formula	case	functional	remark	result
Mo1 Re1 Se4	isolated sheet, under an in-plane biaxial strain of -1.5%	PW91	-	calculated band gap E_g 0.00 eV
S1 Se1 Ti1	isolated sheet, under an in-plane biaxial strain of +1%	PET-OMat-S (machine-learned potential)	-	strain energy 1.574 meV/atom; mean in-plane 2D stress (positive = tensile) 0.706 N/m
MoS2	sheet	MACE-MPA-0 (machine-learned potential)	without LO-TO splitting	highest-frequency Γ mode without LO–TO splitting 449 cm^-1
tetragonal CsO2	ε_biax = +2% in the (001) plane, all other strains zero	DFT-LDA	-	DOS within ~0.2 eV of E_F 2.112 states/eV per atom; average electron speed at the Fermi level 1.047 10⁵ m/s; strain energy 4.084 meV/atom; direction-averaged in-plane stress σ_ip (positive for tension) 1.408 GPa